- bixbyite In2O3, substitutional Cd impurity at the In site, on the In site with 6 O neighbours at a mean 2.19 Å, net spin 1 μB at charge 0 and 0 μB at charge -1: HISS + one-dimensional multiphonon theory with HSE06 coupling (remark: the host also self-traps holes; from an extrapolated curve; near or past the s-wave limit, so it only shows fast capture; such values missed their lab check badly, and real capture can be far faster) hole-capture cross section of the -1 charge state at 300 K, direct multiphonon process 2.8e-14 cm²